Calculated properties

diffusion of the pair of substitutional Mo and a vacancy on Al sites along the (112)[1-10] symmetric tilt grain boundary in θ-CuAl2 by r²SCAN (remark: not checked against measurements; the defect's lowest form includes an antisite, and might come apart) -> segregation energy from the same defect in bulk CuAl2 (negative if bound) -1.04 eV